Q: What does r²SCAN+rVV10 give for the reaction N-H* + MoO2Cl2 → N-MoO2Cl* + HCl on AlN(0001), with NH2 on three in four of the top Al atoms and NH3 on the rest (1.00 nm² cell) (remark: other bonds change too; the polar slab has an unscreened field)?
A: The r(Mo–N) for the bond formed, product structure is 1.80 Å.

Task: estimate the RPBE result for hexagonal Pd5Sr [P6/mmm] (remark: not checked against measurements).
Answer: areal ballistic conductance for transport normal to the (0001) plane 0.806 ×10¹⁵ S/m², areal ballistic conductance for transport normal to the (10-10) plane 0.561 ×10¹⁵ S/m², areal ballistic conductance for transport normal to the (11-20) plane 0.571 ×10¹⁵ S/m², areal ballistic conductance for transport normal to the (10-11) plane 0.780 ×10¹⁵ S/m² and orientation-averaged ballistic conductance per unit area 0.704 ×10¹⁵ S/m²

Q: What does DLPNO-CCSD(T)/CBS//B3LYP-D4 plus ωB97M-V/SMD solvation give for acidic B–O hydrolysis by H3O⁺(aq) in borosilicate glass modeled as the B(OH)2–OSi(OH)3 cluster (1 further explicit water, etchant at 1 mol/L, associative path) (remark: this method missed its lab check; with so few waters the separated reactants lie too high, so the etchant seems too reactive)?
A: The Gibbs free energy of the reactant complex relative to the separated reactants at 25 °C is 20.9 kJ/mol, the ΔG‡(TS1) vs. separated reactants (B–O formation, 25 °C) is 59.5 kJ/mol, the ΔG for forming the first intermediate, an adduct, from the separate reactants at 25 °C is 51.2 kJ/mol, the relative Gibbs energy of the adduct INT2 (25 °C, separated reactants as zero) is 74.2 kJ/mol, the Gibbs free energy of TS3 (B-O bond cleavage and H transfer) relative to the separated reactants at 25 °C is 79.4 kJ/mol and the Gibbs free energy change from the separated reactants to the product complex at 25 °C is 31.6 kJ/mol.

Q: What does HSE06 on r²SCAN+rVV10 geometries give for polar orthorhombic (Pca21) ZrO2 with uncompensated vacancies on 6.25% of the O sites (stress-free, Zr32O60 cell, uniform polarization reversal with oxygen crossing the cation planes, through Pbcm)?
A: The theoretical energy band gap (at the transition state) is 2.35 eV.

Task: estimate the RPBE result for a 6-atom Al cluster on Al(111) (lowest form found, unreacted with the surface) (remark: the same calculation in r2SCAN+rVV10 missed its lab check; a larger cell may hold a lower, longer shape).
Answer: cluster binding energy per atom vs. separated adatoms on the surface (positive = bound) 0.44 eV, ΔE for detaching one adatom to infinite separation on the surface 0.59 eV, E_form per atom (vs. bulk metal) 0.27 eV, Eb/n relative to isolated gas-phase atoms (positive = bound) 2.89 eV, energy to split into supported clusters of 4 and 2 atoms 0.82 eV and energy to split into supported clusters of 3 and 3 atoms 0.77 eV

Q: What does harmonic transition-state theory on r²SCAN+rVV10//rev-vdW-DF2 give for the reaction NH* + O* → OH* + N* on Al-terminated γ-TiAl(110) (remark: the same calculation in rev-vdW-DF2 missed its lab check on barriers; the slab's lower magnetic state isn't used)?
A: The log10 k_fwd (s⁻¹ per site, unit coverages) at 200 °C is 0.1, the log10 k_fwd (s⁻¹ per site, unit coverages) at 300 °C is 2.4, the log10 k_fwd (s⁻¹ per site, unit coverages) at 400 °C is 4.0 and the log10 kb (s⁻¹ per site, unit coverages) at 300 °C is 7.4.

Q: What does B2GP-PLYP-D3(BJ)//ωB97X-D3(BJ) give for the gas-phase dissociative ionization e⁻ + HfF2(OH)2 → HfF(OH)2⁺ + F + 2 e⁻ (remark: not checked against measurements)?
A: The thermodynamic energy threshold E_thr at 0 K is 13.84 eV.

Task: estimate the r²SCAN+rVV10 result for the reaction O-H* + MoO2Cl2 → O-MoO2Cl* + HCl at a full inhibitor layer of ethanol (bound by EtOH + OH* → C2H5O* + H2O; 4.5 per nm²), less one molecule per cell, on hydroxylated m-ZrO2(-111) with 4.5 × 10¹⁴ bridging OH/cm² (slab cell with a surface area of 1.33 nm²) (remark: an unconfirmed saddle).
Answer: QTAIM charge of the reacting O atom at the transition state -1.25 e, QTAIM charge of the reacting H atom at the transition state 0.60 e, QTAIM charge of the reacting Mo atom at the transition state 2.67 e and QTAIM charge of the reacting Cl atom at the transition state -0.75 e

Task: estimate the HSE06 hybrid DFT result for B on Si's site next to O on C's site in 4H-SiC [P63mc] (4H polytype, charge 0, spin 1/2, on the hexagonal site of C and the quasi-cubic site of Si, about Cs symmetry, nucleus: Si with 4 C at 1.88 to 1.90 Å, 3.06 Å from the atom with the most spin, mean of 2 alike) (remark: the isotropic part lacks core polarization).
Answer: ²⁹Si A-tensor principal component of least magnitude -36.0 MHz, median-magnitude eigenvalue of A(²⁹Si) -36.4 MHz and ²⁹Si principal hyperfine coupling constant of largest magnitude -42.6 MHz

Task: estimate the rev-vdW-DF2 result for CH3CH(ads) → CH2CH(ads) + H(ads) on tetragonal MoSi2(110) (Mo/Si termination).
Answer: C-H bond length in the transition state (breaking bond) 1.72 Å, ν_imag of the transition state (magnitude, slab frozen) 747 cm⁻¹, Q_ads^TS (Bader, net) -1.07 e and zero-point energy contribution to the forward activation barrier -0.09 eV

Task: estimate the r²SCAN with semicore states result for a Ga atom (bonded to 4 O at 1.84 to 1.87 Å) in a-InGaO (In:Ga = 3:1) (defect-free, melt-quenched sample 3) (remark: such values missed their lab check; a learned potential made the glass).
Answer: C_Q(⁷¹Ga) 12.5 MHz

Task: estimate the scalar-relativistic MP2 result for an isolated pair of neutral Al and Rb atoms (lowest electronic state found, relative to the separate atoms) (remark: not checked against measurements).
Answer: interatomic potential at 0.25 Å 5682.0 eV, interatomic potential at 0.3 Å 3701.5 eV, interatomic potential at 0.35 Å 2527.4 eV, interatomic potential at 0.4 Å 1804.4 eV, interatomic potential at 0.45 Å 1336.0 eV and interatomic potential at 0.5 Å 1008.5 eV

Task: estimate the optB86b-vdW result for a bilayer of α-In2Se3 (fourfold side down) in AbBcA BcCaB stacking (stacking order: bottom → top, anions: uppercase) (remark: not checked against measurements; rough, as the gap is nearly or fully closed; a layer's own planes slip at some shifts, so it may keep its form only by symmetry; a negative gap means that bands overlap).
Answer: theoretical energy band gap -0.03 eV

Q: What does r²SCAN + Boltzmann transport give for cubic Cu4MgY [F-43m] (remark: this method missed its lab check)?
A: The intrinsic (phonon-limited) resistivity ρ at 295 K is 13.3 μΩ-cm, the intrinsic (phonon-limited) resistivity ρ at 373 K is 17.2 μΩ-cm and the intrinsic (phonon-limited) resistivity ρ at 673 K is 33.0 μΩ-cm.

Task: estimate the r2SCAN meta-GGA result for the bcc Mo/C49 ZrSi2 interface with Mo(110) ∥ ZrSi2(001) as the contact planes (listed bottom to top, common cell with 12:3 surface unit cells, peak strain 1.9%, successive crystals' close-packed directions rotated 17°) (remark: an idealized interface).
Answer: d⊥ between lower Mo and upper ZrSi2 2.17 Å, shortest Mo-Si distance between the lower Mo and the upper ZrSi2 2.47 Å and shortest Mo-Zr distance between the lower Mo and the upper ZrSi2 2.76 Å

Task: estimate the optB88-vdW//rev-vdW-DF2 result for the Langmuir–Hinshelwood step cyclo[C(C(CH3)2)CHCHC(CH3)CHCH](a) + O(a) → cyclo[C(C(CH2)(CH3))CHCHC(CH3)CHCH](a) + OH(a) over Ru(10-11) (remark: the same calculation in rev-vdW-DF2 missed its lab check).
Answer: ΔE‡ from the separately adsorbed reactants 1.26 eV

Task: estimate the RPBE//rev-vdW-DF2 result for atomic Si adsorbed on Co/Si-terminated CoSi(100) precovered with 14.1 Si per nm² (lateral cell area: 1.56 nm²) (remark: the same calculation in rev-vdW-DF2 missed its lab check on clean surfaces; an adsorbed state may be short-lived; the clean surface's cell may differ in width).
Answer: ΔΔE_ads vs. clean surface (positive = weaker binding) 0.18 eV

Q: What does r²SCAN ΔSCF give for an O atom (neighbours Ga at 1.87 Å (which has 4 O), Ga at 1.88 Å (4 O), In at 2.13 Å (4 O)) in a-InGaZnO4 model prepared by cooling at 270 K/ps (defect-free, melt-quenched sample 1) (remark: not checked against measurements; a learned potential made the glass)?
A: The O 1s core-level binding energy shift relative to the O average in the defect-free film is 0.79 eV.

Task: estimate the ωB97M-V//ωB97X-D3(BJ) result for gaseous Ir(NMe2) (name: (dimethylamido)iridium) (remark: not checked against measurements; a ground state's spin is unsure).
Answer: IE_ad 7.28 eV

Q: What does ωB97M-V//ωB97X-D3(BJ) give for the gas-phase dissociative electron attachment e⁻ + CH3CCl3 → CCl3CH2 + H⁻ (parent molecule: 1,1,1-trichloroethane) (remark: not checked against measurements)?
A: The thermodynamic energy threshold E_thr at 0 K is 3.62 eV.

Task: estimate the DD-RSH-CAM result for S substituting for Se in monoclinic As2Se3 [C2/m] (Wyckoff position 4i, 3-fold coordinated by As, average bond length 2.64 Å) (remark: this charge state isn't settled).
Answer: r_min(S–As), charge state q = 0 2.22 Å, distance of the S atom from the lattice site, charge 0 0.17 Å, r_min(S–As), charge state q = -2 2.31 Å and distance of the S atom from the lattice site, charge -2 0.32 Å

Task: estimate the transition-state theory on optB88-vdW//r²SCAN+rVV10 (no better than guessing on published processes) result for the initial uptake of MoO2Br2 after the inhibitor (dimethylamino)trimethylsilane (100 Pa; a layer with a one-molecule gap in each cell wherever it stays) on clean (110) surface of molybdenum in comparison with amorphous SiO2 bearing 4.1 OH per square nanometer (P_prec = 10 Pa) (remark: r2SCAN+rVV10 missed its lab check on sticking probabilities; first steps on ideal surfaces, not a film's selectivity; one patch of a glass that a learned potential made; the slab has a lower form; this approach missed its lab check on selectivity; uptake on Mo(110) may be too high).
Answer: log10[uptake rate on Mo(110) / uptake rate on SiO2] at 250 °C 5.9

Task: estimate the LAK + Boltzmann transport with a constant mean free path result for LiNi2P2 [I4/mmm] (r2SCAN structure) (remark: the same calculation in r2SCAN missed its lab check; a component's sign depends on the scattering that is assumed).
Answer: ordinary Hall coefficient for B ∥ a and ωcτ ≪ 1 at 295 K (RH < 0 for electrons) -2.04 ×10⁻¹⁰ m³/C, ordinary Hall coefficient R0 in the low-field limit (T = 295 K, H ∥ c, negative for electrons) 0.327 ×10⁻¹⁰ m³/C and direction-averaged ordinary low-field Hall coefficient RH at 295 K (negative for electrons) -1.25 ×10⁻¹⁰ m³/C

Task: estimate the r2SCAN meta-GGA result for missing O atom near the interface of amorphous Al2O3 with amorphous InGa3Zn2O8 (within non-crystalline Al2O3, 1.2 Å from interface no. 1) (remark: one site in one model; one charge is only metastable; a nearby site is lower; a lower state of another sort isn't counted; includes a wider rearrangement of the stack; a lower structure may be missing; the same calculation in HSE06 missed its lab check).
Answer: (+2/+1) charge transition level above the VBM of amorphous InGa3Zn2O8 2.53 eV and (+2/0) charge transition level above the VBM of amorphous InGa3Zn2O8 2.17 eV

Task: estimate the HSE06 hybrid DFT result for Y substituting for Ti in tetragonal perovskite BaO3Ti (remark: the perfect host is probably unstable at 0 K; not checked against measurements).
Answer: photoluminescence linewidth at 300 K for recombination of a conduction-band electron with the defect in charge state 0 0.61 eV

Task: estimate the RPBE result for interstitial H at the coincidence interface of Al-terminated θ-CuAl2(001) with Ti(0001) (1 solute per 1.08 nm², 3:15 surface unit cell match, twist angle 15°, Ti strain 0.1% and -3.6%) (remark: the same calculation in r2SCAN missed its lab check; an idealized interface, with no sites tried inside the Ti; the partner has distorted; the interface was relaxed in a higher electronic state; the conductor would break within itself first).
Answer: Rice-Wang embrittlement energy per solute atom, signed negative for embrittlers and positive for cohesion enhancers, solute ending up on the Ti fracture surface -0.59 eV

Q: What does rev-vdW-DF2//r²SCAN+rVV10 give for CF on the bare p(2×2)-reconstructed Si(100) surface with buckled dimers (coverage 0.85 per nm², reacted: split into C (on Si) and F (on Si), 1 C-F bond opened) (remark: the same calculation in r2SCAN+rVV10 missed its lab check; other products may be lower)?
A: The E_ads for reactive adsorption from the gas phase (negative if exothermic) is -5.58 eV.

Task: estimate the RPBE on rescaled r²SCAN geometries result for a free-standing (111) slab, 4.91 nm thick, of cubic CoSi2 [Fm-3m] (slab of 48 atomic planes cleaved to leave Si 0.77 Å above the underlying Co plane on each face, conduction along [1-21] at 300 K) (remark: not checked against measurements).
Answer: G_ball/W 46.8 G₀/nm, ballistic conductance normalised to cross-sectional area 0.728 ×10¹⁵ S/m², ballistic conductance per unit area relative to bulk 0.913 and conductivity relative to bulk at the same constant relaxation time 0.762

Q: What does r²SCAN+rVV10 give for Pd_Mo defect in a free-standing 2H-MoTe2 monolayer?
A: The lowest-energy charge state for a mid-gap Fermi level is 0.00 e.

Task: estimate the r²SCAN ΔSCF on HSE06 geometries result for an O atom (bonded to 2 Si at 1.63 Å with an angle of 151°; 3.5 Å from the defect's centre; 0.1 Å into the amorphous SiO2 from the interface) at a Si dangling bond (backed by three Si, a centre of the Pb family) (charge +1; 1.5 Å into the Si from the interface) in a stack of Si(110)–SiO2 interface model 2 (remark: atoms' shifts narrowly missed their lab check; one small model of the interface).
Answer: O 1s CLS vs. mean BE inside defect-free a-SiO2 -0.69 eV

Q: What does HSE06 hybrid DFT give for a Si3≡Si• dangling bond near the HfSiO4/Si(001) interface (d = 0.7 Å into Si, interface 1: upper Si(001)/HfSiO4) (remark: one site in one model; shallow levels aren't counted)?
A: The charge state of lowest formation energy with EF at the silicon valence band edge is 1 e and the thermodynamically stable charge state for EF at the Si CBM is -1 e.

Task: estimate the CCSD(T)//ωB97X-D3(BJ) result for the H⁻ + CI2⁺ ion-pair channel of gas-phase CHI2 under electron impact (remark: not checked against measurements).
Answer: thermodynamic energy threshold E_thr at 0 K 11.23 eV